According to DFT-PBE, Al2TeO6 (space group No. 136) has a formation energy from the elements of -2.10 eV per atom.

According to DFT-r2SCAN, full-Heusler Ni2HfSn (space group Fm-3m) has a formation energy from the elements of -0.47 eV per atom.

According to r2SCAN+D4, NbTeICl2 (space group P2/c) has a formation energy from the elements of -1.03 eV per atom.

According to DFT-PBE, Ta3GeC (space group Pnma) (no spin) has a formation energy from the elements of -0.43 eV per atom.

According to HSE06+D3, Cs4BiBr3 (space group C2/m) has a formation energy from the elements of -1.60 eV per atom.

According to DFT-PBE, Rb2TlSn4 (space group I4mm) has a formation energy from the elements of -0.18 eV per atom.

At the DFT-r2SCAN level, LiB (space group R-3m) shows a formation energy from the elements of 0.04 eV per atom.

At the r2SCANh level, TiAuGa (space group No. 216) shows a formation energy from the elements of -0.49 eV per atom.

According to DFT-r2SCAN, Sc8Ru5Si3 (space group No. 221) has a formation energy from the elements of -0.64 eV per atom.

At the r2SCAN+U level, AlV2F9 (space group No. 164) shows a formation energy from the elements of -3.40 eV per atom.

According to DFT-r2SCAN, Ca2SiB2O7 (space group P21) has a formation energy from the elements of -3.04 eV per atom.

At the r2SCAN+D4 level, SeBr2 (space group Pnn2) shows a formation energy from the elements of -0.04 eV per atom.